First-principles data

Task: estimate the GGA-PBEsol result for the band of the C-C stretch of CH bonded to two C and Hf (mixed with the bend of CH bonded to two C and Hf; C-C stretch of CH3 bonded to C; the highest in wavenumber of 3 such; 2 modes per cell) at the reacting site after the step O-H* + Hf(MeCp)2Me(OMe) → O-Hf(MeCp)2(OMe)* + CH4 on α-cristobalite SiO2(101) with 4.9 single silanols per nm² (1.6 nm² cell) (remark: not checked against measurements; another conformer than in r2SCAN+rVV10; the product may have lower forms).
Answer: IR intensity per cell from the dynamic dipole normal to the surface 1.3 km/mol